{"formula": "SrAl2S2Se2", "sg": "Cccm, No. 66", "xc": "PET-OMat-S (machine-learned potential)", "bulk modulus B0 [GPa]": 33}
{"formula": "tetragonal PdO", "case": "+1% uniaxial strain parallel to [001]", "xc": "OFR2", "energy difference ΔE with respect to the unstrained lattice [meV atom⁻¹]": 0.787, "uniaxial stress (+ tensile, − compressive) [GPa]": 1.799}
{"formula": "Mo2RuCu", "sg": "P4mm, No. 99", "xc": "GGA-PBEsol", "frequency of the lowest Γ-point optical mode (negative values denote imaginary frequencies) [cm^-1]": 91.18}
{"formula": "LaYMn2Co2P4", "sg": "C222", "xc": "MACE-MPA-0 (machine-learned potential)", "remark": "without LO-TO splitting", "highest optical phonon frequency at Γ [cm^-1]": 335}
{"formula": "Mg3Cu2Tl", "sg": "P4/mmm", "xc": "r²SCAN", "frequency of the lowest Γ-point optical mode (negative values denote imaginary frequencies) [cm^-1]": 41.97}
{"formula": "ordered Hf0.5Ti0.5WO4", "sg": "Imm2, No. 44", "case": "at the lattice parameters of HfZr2TiO8", "xc": "GGA-PBEsol", "DOS near EF (about ±0.4 eV) [states/eV per atom]": 0.448, "spin polarisation in the vicinity of the Fermi level [%]": 4.54, "max. atomic spin moment ms [Bohr magnetons]": 0.161}
{"formula": "BaNiBiO6", "sg": "P312, No. 149", "case": "at the lattice parameters of BaPtBiO6", "xc": "WC", "DOS near EF (about ±0.2 eV) [states/eV per atom]": 0.906, "spin polarisation in the vicinity of the Fermi level [%]": -84.76, "max. atomic spin moment ms [Bohr magnetons]": 0.260}
{"formula": "Mg2ZnO3", "sg": "Immm, No. 71", "case": "+2.4% shear, axes [010] and [100]", "xc": "r²SCAN", "mean nearest-neighbour distance [Å]": 2.096, "shortest bond length from O to its first coordination sphere [Å]": 2.090, "longest O–neighbour distance in the first coordination sphere [Å]": 2.141}
{"formula": "Cd2Br3Cl3", "sg": "C2", "case": "at 1.5 GPa", "xc": "r²SCAN", "remark": "without LO-TO splitting", "highest optical phonon frequency at Γ [cm^-1]": 264}
{"formula": "RuCo2Ag", "sg": "P3m1, No. 156", "xc": "DFT-LDA", "DOS near EF (about ±0.2 eV) [states/eV per atom]": 0.990, "Fermi-surface average of vF [10⁵ m/s]": 3.061, "spin polarisation in the vicinity of the Fermi level [%]": -3.41, "max. atomic spin moment ms [Bohr magnetons]": 1.639}
{"formula": "SrMgAg2Al2", "sg": "C2/m, No. 12", "xc": "SOGGA", "atomic volume [Å³ per atom]": 22}
{"formula": "Mo3WN2", "sg": "Pmm2", "xc": "HSE", "theoretical band gap [eV]": 0.0}
{"formula": "BaMgZn2", "sg": "Fm-3m, No. 225", "xc": "optB88-vdW", "DOS near EF (about ±0.2 eV) [states/eV per atom]": 0.640, "Fermi-surface average of vF [10⁵ m/s]": 4.077}
{"formula": "V3Mo5", "sg": "P4/mmm, No. 123", "case": "at 16 GPa", "xc": "r²SCAN", "remark": "doubtful: the average over energy may be far from the value at the Fermi level itself, and can even change the other way", "DOS near EF (about ±0.2 eV) [states/eV per atom]": 0.511}
{"formula": "SrMgSe4", "sg": "I222, No. 23", "xc": "GGA-PBEsol", "bulk modulus B0 [GPa]": 44}
{"formula": "Co2N", "sg": "Pnnm", "xc": "RPA@r2SCAN", "E_form [eV atom⁻¹]": 0.2}
{"formula": "YTlSSe", "sg": "P-6m2", "case": "-3.6% uniaxial strain along [0001], other dimensions held", "xc": "r²SCAN", "energy difference ΔE with respect to the unstrained lattice [meV atom⁻¹]": 9.653, "uniaxial stress (+ tensile, − compressive) [GPa]": -3.191}
{"formula": "Ba2Ge", "sg": "Fm-3m, No. 225", "xc": "TASK", "harmonic average of the effective mass of holes over crystal directions [m₀]": 0.705}
{"formula": "Cu2MoBr6", "sg": "R-3, No. 148", "case": "(0001) plane strained biaxially by -1.2%", "xc": "HSE06+D3(BJ)", "magnetic moment per atom [μ_B/atom]": 0.2}
{"formula": "ordered Cs2AuP0.5As0.5", "sg": "Amm2, No. 38", "xc": "GGA-PBEsol", "bulk modulus B0 [GPa]": 18}
{"formula": "Zr2MgAl", "sg": "Cmmm, No. 65", "xc": "GGA-PBEsol", "DOS near EF (about ±0.2 eV) [states/eV per atom]": 0.813, "isotropic shear modulus μ (Hill approximation) [GPa]": 44.63, "VRH-averaged elastic modulus E [GPa]": 114.8, "unscreened plasma energy averaged over polarisation directions [eV]": 3.928, "direction-averaged resistivity scaling figure of merit (ρ0λ) [10⁻¹⁶ Ω m²]": 13.71, "Hill-averaged Poisson ratio": 0.287}
{"formula": "BaCa2S3", "sg": "Immm, No. 71", "xc": "r²SCAN", "harmonic average of the effective mass of holes over crystal directions [m₀]": 0.568}
{"formula": "ordered Mg0.5Cd0.5Pb2SSe2", "sg": "Cm, No. 8", "xc": "r²SCAN", "mass per unit volume [g/cm3]": 6.661, "mean nearest-neighbour distance [Å]": 2.648, "cell parameter a [Å]": 6.212, "lattice parameter b [Å]": 17.29, "c lattice constant [Å]": 6.245, "angle between the a and c axes of the conventional cell [°]": 90.01}
{"formula": "ZnPbBi2", "sg": "I-42d", "xc": "PET-OMat-S (machine-learned potential)", "E_form [eV atom⁻¹]": 0.1}
{"formula": "Ca2CdAsSb", "sg": "Cmc2_1, No. 36", "xc": "r²SCAN", "E_form [eV atom⁻¹]": -1.0}
{"formula": "Ba2La2O2SeS2", "sg": "C2/m", "xc": "r2SCAN+D3(BJ)-ATM", "effective mass of electrons [m₀]": 0.74}
{"formula": "BiRhCl6", "sg": "C2", "xc": "HSE06+D3(BJ)", "atomic volume [Å³ per atom]": 26}
{"formula": "tetragonal WO3", "sg": "P4/ncc", "case": "-1.5% uniaxial strain along [110]", "xc": "r²SCAN", "frequency of the lowest Γ-point optical mode (negative values denote imaginary frequencies) [cm^-1]": -124.2}
{"formula": "Nb3Mo5", "sg": "P-4m2, No. 115", "xc": "PET-OMAD-S (machine-learned potential)", "bulk modulus B0 [GPa]": 218}
{"formula": "Mg2V2O7", "sg": "C2/m, No. 12", "case": "at the lattice parameters of Cd2V2O7", "xc": "TASK", "theoretical band gap [eV]": 3.5}
{"formula": "RbScCdF6", "sg": "P312, No. 149", "xc": "r2SCAN+SOC", "remark": "doubtful", "harmonic average of the effective mass of holes over crystal directions [m₀]": 7.430}
{"formula": "Ba4SbCl5", "sg": "Immm, No. 71", "xc": "HSE", "theoretical lowest direct band-gap energy E_dir [eV]": 1.944, "harmonic average of the effective mass of holes over crystal directions [m₀]": 0.681}